When a parallel-aligned van der Waals bilayer of MgBr2 atop GaSe undergoing the AbbA BcA to AbbA CaB sliding transition (sites lettered from the bottom, anions in capitals, strained to a common lattice) is calculated with r2SCAN+rVV10 (remark: not checked against measurements; the shear stress is rough), the peak interlayer shear stress (out of AbbA BcA stacking) is 223 MPa. When an antiparallel bilayer of SnS2 sliding from AbC AcB to AbC BaC stacking (under a vertical pressure of 8 GPa, sites lettered from the bottom, anions in capitals) is calculated with optB86b-vdW (remark: not checked against measurements), the peak interlayer shear stress is 1834 MPa.